Computed values

Task: estimate the r2SCAN+rVV10//rev-vdW-DF2 result for Cu(acac)2* → Cu(CH$_3$C(O)CHC(CH$_2$)O)(acac)* + H* on Al-terminated θ-CuAl$_2$(001) with 1.6 CH$_3$CH(CH$_2$)CH$_3$ nm⁻² preadsorbed (1.83 nm² cell, acac: acetylacetonate) (remark: the same calculation in rev-vdW-DF2 missed its lab check on clean surfaces' barriers; the surface itself rearranges; counts from the reactant's rearranged layer).
Answer: energy of the activated complex relative to the reactant in the gas phase -3.90 eV

Task: estimate the DFT-r2SCAN result for Ga on Al's site next to Si on Al's site in theta-Al2O3 in C2/m (in its lowest form at each charge) (remark: not checked against measurements).
Answer: min eig(P$_{ij}$), elastic dipole tensor, q = +1, E$_F$ − E$_{VBM}$ = 0 (positive for expansion) -1.3 eV, intermediate principal value of the force dipole tensor (elastic dipole, positive for dilation of the crystal) in the +1 charge state, E$_F$ at the valence band top 0.8 eV and maximum principal elastic dipole, charge +1, E$_F$ − E$_{VBM}$ = 0 (positive for expansion) 2.0 eV

Q: What does r2SCAN with semicore states give for a Zn atom (bonded to 4 O at 1.90 to 2.03 Å) (the higher in coupling of 2 such) in In-Ga-Zn oxide (amorphous, 1:1:2 metal atomic ratio) (defect-free, quenched sample 8) (remark: such values missed their lab check; a learned potential made the glass)?
A: The zinc-67 quadrupolar coupling C_Q is -17.8 MHz.

Q: What does r2SCAN+rVV10 give for a shorted capacitor of polar (Pca21) Hf0.5Zr0.5O2 (111) between Ru(0001) electrodes (6 cation planes thick, ordered alloy, hcp Ru strained to fit the film, abrupt single-domain model, polarization counted from cubic fluorite, with Pt in place of the metal of the electrode's first plane at its top interface, polarized away from the top interface, at the interface that the polarization points away from) (remark: not checked against measurements)?
A: The interface distance d from the film's terminal cations to the electrode's first atomic layer is 3.10 angstrom, the buckling of the first electrode layer is 0.10 angstrom, the net Bader charge on the half of the electrode adjacent to the interface is 0.58 e/nm², the average atoms-in-molecules (AIM) charge q(O) of the film's outermost oxygen is -1.23 e and the signed distance from the film's outermost cation plane to its outermost oxygen atom (outward positive) is 1.11 angstrom.

Q: What does r2SCAN+rVV10 give for the band of the antisymmetric deformation of CH3 bonded to C (8 modes per cell) at the reacting site after the step SiH3(NiPr2) → SiH3* + NiPr2* on clean Ru(0001) surface (1.0 nm² cell) (remark: not checked against measurements; the product may have lower forms)?
A: The infrared intensity I$_⊥$ (per cell, field perpendicular to the surface plane) is 12 km/mol.

Task: estimate the PBE0-D3(BJ)/SMD//B3LYP-D4 result for the aqueous cleavage of the Si-O bond of Si(OH)F2-OSiH3 (a cluster model of SiO2) by H3PO4 (4 further explicit waters, etchant at 1 mol/L, associative path) (remark: this method missed its lab check).
Answer: relative Gibbs energy of the pre-reactive complex (25 °C, separated reactants as zero) 7.9 kJ mol⁻¹, Gibbs free energy of the first transition state (Si-O bond formation) relative to the separated reactants at 25 °C 33.3 kJ mol⁻¹, ΔG for forming the first intermediate, an adduct, from the separate reactants at 25 °C 13.2 kJ mol⁻¹, relative Gibbs energy of the adduct INT2 (25 °C, separated reactants as zero) 38.0 kJ mol⁻¹, ΔG(TS3, Si–O cleavage) vs. separated reactants at 25 °C 49.3 kJ mol⁻¹ and Gibbs free energy change from the separated reactants to the product complex at 25 °C 25.6 kJ mol⁻¹

Q: What does DD-PBE0 on HSE06 geometries give for a vacancy of Ge next to interstitial F in diamond-cubic Ge in Fd-3m (at the measured lattice, charge -1, spin 1, about Cs symmetry, nucleus: Ge with 4 Ge at 2.45 to 2.48 Å, 6.68 Å from the atom with the most spin, mean of 2 alike) (remark: the ground state is unsure; probably depends on the cell's size)?
A: The net spin within the atom's Voronoi cell is 0.023 electrons.

Task: estimate the DFT-HSE06 result for Mg incorporated on the Sc sublattice in cubic Sc$_2$O$_3$ in Ia-3 (on the Sc site with 6 O neighbours at a mean 2.12 Å, net spin 1 μB at charge 0 and 0 μB at charge -1, in a metastable form at charge 0) (remark: the same atoms are lower as another defect).
Answer: generalized coordinate change ΔQ, charge states 0/-1 2.12 amu^½ Å and maximum displacement of any atom between the q = 0 and q = -1 geometries 0.22 angstrom

Task: estimate the LAK on r2SCAN geometries result for an O atom (bonded to 4 In; 3.16 Å from the defect) at an O vacancy with one H 2.7 Å away (charge -1; as H on metal; the missing O was bonded to 1 In, 1 Ga and 1 Zn; the metals nearest to the vacant site are Ga at 1.6 Å, Zn at 1.7 Å, In at 2.3 Å, Zn at 3.2 Å and Zn at 3.7 Å) in In-Ga-Zn oxide (amorphous, 5:1:6 metal atomic ratio) (remark: such values missed their lab check; a learned potential made the glass; it may ionize in a larger cell; metals trap two of the electrons, and in HSE06 such forms are almost never as stable as charge +1).
Answer: oxygen-17 quadrupolar coupling C_Q 3.38 MHz

Q: What does RPBE on rescaled r2SCAN geometries give for an O interstitial in Ti$_3$SiC$_2$ in P6$_3$/mmc (most stable site, O taken from H2O with release of H2) (remark: not checked against measurements; the lowest interstitial has a host atom off its site, which may take a high barrier to reach)?
A: The energy of solution ΔE$_{sol}$ (ZPE not included) is 0.26 eV and the E$_{sol}$ incl. r2SCAN ZPE is 0.05 eV.

Task: estimate the PBEsol on HSE06 geometries result for Tc incorporated on the Si sublattice in zinc-blende Si$_{0.5}$Ge$_{0.5}$ (an ordered alloy, charge 0, spin 1/2, about D2d symmetry, nucleus: Si with 4 Ge at 2.40 Å, 7.85 Å from the atom with the most spin, mean of 8 alike) (remark: another electronic state than HSE06's; not a gapped ground state in this method; the isotropic part lacks core polarization).
Answer: A$_{iso}$(²⁹Si) 0.47 MHz and ²⁹Si anisotropic hyperfine parameter b (with A∥ = a + 2b) 0.12 MHz

Q: What does RPBE give for the Ta adatom on Si-terminated C40 TaSi2(10-12) (ideal cut, lowest-energy termination) (remark: the same calculation in r2SCAN missed its lab check on pure metals' adatoms; its lowest form is Ta on Si's site plus Si adatom; a lower path may exist; uses lower magnetic states in which it wasn't relaxed; this ideal face wouldn't be stable in equilibrium)?
A: The migration energy along [010] is 1.65 eV, the total activation energy of diffusion (E$_{form}$ + E$_{mig}$) in the [010] direction, stoichiometric crystal at 300 °C is 3.03 eV, the migration energy barrier E$_m$ along [010] with respect to the path's lowest metastable configuration is 1.17 eV, the transition state energy E$_{TS}$ along [010] with the unreconstructed defect as the energy zero is 1.10 eV, the migration barrier perpendicular to [010] is 2.60 eV and the effective diffusion barrier across [010], formation energy plus migration barrier, stoichiometric crystal at 300 °C is 3.98 eV.